Calculated properties

We ran PBEsol on r2SCAN+rVV10 geometries on B1 MgO in which 2 Mg atoms are replaced by Li and 2 O atoms by F, in 16 formula units (lowest arrangement found, stress-free, space group Fmmm, pseudocubic axes a ≤ b ≤ c) (remark: not checked against measurements) and found that its mean Born effective charge of F along a is -1.44 e, its mean Born effective charge of F along b is -1.25 e, its mean Born effective charge of F along c is -1.25 e, its mean Born effective charge of O along a is -1.89 e, its mean Born effective charge of O along b is -1.92 e and its mean Born effective charge of O along c is -1.92 e.